DFT results

1. CaMg2Bi2 [P-3m1], (11-20) surface, 7.2 Å film: DFT-PBE VBM depth below vacuum 4.24 eV
2. trigonal Zn6SSe5 [P3m1], neutral v(Se) (site 5 of 5), relative to the pure elements, supercell of 36 atoms: PBE+D3(BJ) (remark: doubtful: it includes the strain energy of another functional's geometry) energy of formation 3.31 eV
3. cubic TiCoBi(110) slab [F-43m], 4.2 Å thick layer: DFT (LDA) (remark: doubtful: it includes the strain energy of another functional's geometry) specific surface energy 1.59 J/m²
4. rhombohedral In5PAs2Sb2 [R3m]: PET-MAD-S 1.6 (machine-learned potential) average volume per atom 30.3 Å^3/atom
5. monoclinic HfSi2N4 [Pm]: DFT (LDA) (remark: doubtful: it includes the strain energy of another functional's geometry) enthalpy of formation -1.36 eV/atom
6. Fe2Ni [Cmme], (110) surface, 5.8 Å film: DFT (LDA) total magnetic moment per atom 1.94 Bohr magnetons per atom
7. B20 MnSi(001) slab, 4.5 Å thick layer: DFT (LDA) (remark: doubtful: it includes the strain energy of another functional's geometry) specific surface energy 2.72 J/m²
8. delta-Al3Ni2 [P-3m1], (0001) surface, 9.7 Å film: DFT (LDA) average DOS within approximately ±0.2 eV of the Fermi level 0.253 states/eV per atom